Computed values

1. V_Ga close to the interface of amorphous SiO2 deposited on amorphous InGaZnO4, d_int = 2.6 Å (in a-InGaZnO4, from interface #1): HISS (remark: one site in one model; a metastable level in HSE06; includes a wider rearrangement of the stack; the same calculation in HSE06 missed its lab check) (+1/0) charge transition level above the a-InGaZnO4 VBM 1.88 eV, (0/-1) charge transition level above the a-InGaZnO4 VBM 1.05 eV, (-1/-2) charge transition level above the a-InGaZnO4 VBM 2.46 eV, (-2/-3) charge transition level above the a-InGaZnO4 VBM 1.85 eV